Computed values

## Sn2Si3Ge3 in Cm
LDA results
remark: doubtful: it includes the strain energy of another functional's geometry
energy of mixing from SnSi3 and SnGe3 in the Imm2 structure: 12.30 meV/atom